{"compound": "Y3Si5/Cd2SeTe (110)", "method": "r2SCAN meta-GGA", "interface energy [J/m²]": -0.311}
{"compound": "cubic PbS (100) on top of orthorhombic PbZrO3 (001)", "method": "r²SCAN+rVV10", "work of separation [J/m²]": 1.27, "shortest distance across [Å]": 2.62, "interface dipole [eV]": 0.287}
{"compound": "trigonal SiO2 (01-11) on top of monoclinic LaNbO4 (110)", "method": "r²SCAN+rVV10", "work of separation [J/m²]": 1.29, "shortest distance across [Å]": 1.62, "interface dipole [eV]": 2.16}
{"compound": "rhombohedral Ti4C3N", "space_group": "R-3m", "method": "r2SCAN meta-GGA", "formation energy [eV/atom]": -1.25}
{"compound": "Zn0.75Mg0.25Se/In0.3125Al0.6875P interface on Ge(110)", "method": "HSE06 + SOC", "hole barrier from the first layer into the second [eV]": -0.377, "computed first layer's gap [eV]": 2.55, "computed second layer's gap [eV]": 2.17}
{"compound": "InAs/In0.25Al0.75As0.625Sb0.375 interface on InP(001)", "method": "HSE06 + SOC", "electron barrier from the first layer into the second [eV]": 1.14, "hole barrier from the first layer into the second [eV]": 0.0328, "computed first layer's gap [eV]": 0.319, "computed second layer's gap [eV]": 1.50}
{"compound": "CdTe/Cd0.875Mg0.125Te interface on CdTe(001)", "method": "HSE06 + SOC", "electron barrier from the first layer into the second [eV]": 0.107, "hole barrier from the first layer into the second [eV]": 0.0763, "computed first layer's gap [eV]": 1.27, "computed second layer's gap [eV]": 1.45}
{"compound": "Al0.125Ga0.875As0.375Sb0.625/Zn0.8125Mg0.1875Se0.8125Te0.1875 on ZnS0.25Te0.75(110)", "method": "HSE06 + SOC", "remark": "this method failed a lab check: barrier for electrons", "electron barrier from the first layer into the second [eV]": -0.0960}
{"compound": "Al0.0625Ga0.9375As0.5625Sb0.4375/In0.4375Ga0.5625As0.75Sb0.25 interface on InP(001)", "method": "HSE06 + SOC", "electron barrier from the first layer into the second [eV]": -0.347, "hole barrier from the first layer into the second [eV]": 0.0196, "computed first layer's gap [eV]": 0.764, "computed second layer's gap [eV]": 0.437}
{"compound": "tetragonal CdSrPF", "space_group": "P4/nmm", "method": "HSE06 hybrid DFT", "computed least direct gap [eV]": 2.08, "computed band gap with spin-orbit coupling [eV]": 2.06}
{"compound": "hexagonal WC (10-11) on top of hexagonal Zr5Si3 (10-10)", "method": "r²SCAN+rVV10", "work of separation [J/m²]": 4.09, "shortest distance across [Å]": 2.43, "contact potential [eV]": 0.614}
{"compound": "Tl (0001)/1L InSe contact", "method": "r²SCAN+rVV10 with HSE06 band edges", "remark": "this method failed a lab check: a barrier's change between two contacts, against spectra", "electron barrier [eV]": 0.0568, "hole barrier [eV]": 2.36}
{"compound": "In2Se3-tet on GeS", "method": "r²SCAN+rVV10 with HSE06 band edges", "remark": "this method failed a lab check: barrier for holes", "hole barrier from the lower sheet into the upper [eV]": 0.0174}
{"compound": "tetragonal AlGaCu2S4", "space_group": "I-42m", "method": "DFT (PBEsol)", "density [g/cm³]": 4.03, "energy above competing phases [meV/atom]": 11}
{"compound": "cubic MgO (100) on top of cubic HfO2 (111)", "method": "r²SCAN+rVV10", "work of separation [J/m²]": 1.11, "shortest distance across [Å]": 2.01, "interface dipole [eV]": -1.15}
{"compound": "P63/mmc Ru(0001) on P21/c HfO2(10-1), fit 2", "method": "r²SCAN+rVV10", "remark": "this method failed a lab check: work of separation", "work of separation [J/m²]": 1.48}
{"compound": "monoclinic Ta5Ti3C4", "space_group": "P21", "method": "r2SCAN meta-GGA", "magnetic moment [μB/atom]": 0.00}
{"compound": "cubic KI (110) on top of rhombohedral RbDyO2 (10-14), fit 2", "method": "r²SCAN+rVV10", "work of separation [J/m²]": 0.294, "shortest distance across [Å]": 2.72, "interface dipole [eV]": 0.625}
{"compound": "trigonal Ti2O (01-11) on top of tetragonal CuGaTe2 (103)", "method": "r²SCAN+rVV10 with HSE06 band edges", "remark": "this method failed a lab check: a barrier's change between two metals on one substrate", "electron barrier [eV]": 0.512, "hole barrier [eV]": 0.688}
{"compound": "F-43m ZnTe(100) on Fd-3m Si(100)", "method": "r²SCAN+rVV10 with HSE06 band edges", "valence offset (film less substrate) [eV]": -0.574, "conduction offset (film less substrate) [eV]": 0.344, "experiment": "the interface of Si with ZnTe: valence band offset 0.85 eV (in size, amorphous Si on cleaved ZnTe, photoemission), conduction band offset 0.3 eV (in size, amorphous Si on cleaved ZnTe, photoemission)"}
{"compound": "cubic Ir (100) on top of cubic HoMg (100), fit 3", "method": "r²SCAN+rVV10", "work of separation [J/m²]": 5.26, "shortest distance across [Å]": 2.84, "contact potential [eV]": 2.72}
{"compound": "hexagonal Co (10-11) on top of trigonal BeF2 (10-10)", "method": "r²SCAN+rVV10", "remark": "this method failed a lab check: work of separation", "work of separation [J/m²]": 0.674}
{"compound": "cubic TmAu (110) on top of cubic BaSnO3 (110)", "method": "r²SCAN+rVV10 with HSE06 band edges", "remark": "this method failed a lab check: a barrier's change between two metals on one substrate; 4f levels left out", "electron barrier [eV]": -0.544, "hole barrier [eV]": 3.13}
{"compound": "orthorhombic MgB7 (011)/cubic CdSe (110) junction", "method": "r²SCAN+rVV10 with HSE06 band edges", "valence offset (film less substrate) [eV]": 1.08, "conduction offset (film less substrate) [eV]": 1.85}